Simulation summary

At the r²SCAN+D3(BJ)-ATM level, HfGeSi2O8 [Pm] shows a cell volume per atom of 9 A^3/atom.